Formula  Space group  Method  Direct absorption edge (α = 1 μm⁻¹) [eV]  Calculated absorption threshold measured from the band-gap energy [eV]  Direct absorption edge (α = 10 μm⁻¹) [eV]  Direct absorption coefficient at 589 nm [per μm]  η_max of an ideal 0.5 μm thick solar cell (direct transitions only) [%]
LiAg2(BF4)F2  P1, #1  r2SCAN shifted to the HSE06 gap  4.05  0.46  6.16  0.00  0.3
CsKCdF4  I4mm, #107  r2SCAN shifted to the HSE06 gap  6.98  0.97  7.52  0.00  0.0